r²SCAN gives Ba3Y(BO3)3 (R-3) a vibrational free energy (50 K) of 83 meV/atom, a vibrational free energy (100 K) of 81 meV/atom, a vibrational free energy (200 K) of 70 meV/atom, a vibrational free energy (298 K) of 51 meV/atom, a vibrational free energy (600 K) of -38 meV/atom and a vibrational free energy (1000 K) of -209 meV/atom. r²SCAN+U gives nickel ruthenium fluoride (NiRuF6) (R-3) a vibrational free energy (50 K) of 57 meV/atom, a vibrational free energy (100 K) of 55 meV/atom, a vibrational free energy (200 K) of 44 meV/atom, a vibrational free energy (298 K) of 25 meV/atom, a vibrational free energy (600 K) of -71 meV/atom and a vibrational free energy (1000 K) of -255 meV/atom. r²SCAN+rVV10 gives CH2N4 (P1) a vibrational free energy (50 K) of 187 meV/atom, a vibrational free energy (100 K) of 186 meV/atom, a vibrational free energy (200 K) of 178 meV/atom, a vibrational free energy (298 K) of 167 meV/atom, a vibrational free energy (600 K) of 113 meV/atom and a vibrational free energy (1000 K) of 4 meV/atom. r²SCAN gives PbO2 (plumbic oxide) (C2/m) a vibrational free energy (50 K) of 55 meV/atom, a vibrational free energy (100 K) of 52 meV/atom, a vibrational free energy (200 K) of 39 meV/atom, a vibrational free energy (298 K) of 18 meV/atom, a vibrational free energy (600 K) of -86 meV/atom and a vibrational free energy (1000 K) of -280 meV/atom. r²SCAN predicts that NaAlSi3O8 (P-1) has a vibrational free energy (50 K) of 95 meV/atom, a vibrational free energy (100 K) of 94 meV/atom, a vibrational free energy (200 K) of 86 meV/atom, a vibrational free energy (298 K) of 73 meV/atom, a vibrational free energy (600 K) of 1 meV/atom and a vibrational free energy (1000 K) of -144 meV/atom. r²SCAN gives YAlCO (P63mc) a vibrational free energy (50 K) of 70 meV/atom, a vibrational free energy (100 K) of 69 meV/atom, a vibrational free energy (200 K) of 62 meV/atom, a vibrational free energy (298 K) of 48 meV/atom, a vibrational free energy (600 K) of -30 meV/atom and a vibrational free energy (1000 K) of -188 meV/atom. r²SCAN+rVV10 predicts that Ba2ScAlS5 (Cmc21) has a vibrational free energy (50 K) of 38 meV/atom, a vibrational free energy (100 K) of 34 meV/atom, a vibrational free energy (200 K) of 18 meV/atom, a vibrational free energy (298 K) of -9 meV/atom, a vibrational free energy (600 K) of -133 meV/atom and a vibrational free energy (1000 K) of -356 meV/atom. r²SCAN gives ordered Mg0.5Zn0.5O (P3m1) a vibrational free energy (50 K) of 64 meV/atom, a vibrational free energy (100 K) of 63 meV/atom, a vibrational free energy (200 K) of 54 meV/atom, a vibrational free energy (298 K) of 38 meV/atom, a vibrational free energy (600 K) of -48 meV/atom and a vibrational free energy (1000 K) of -217 meV/atom.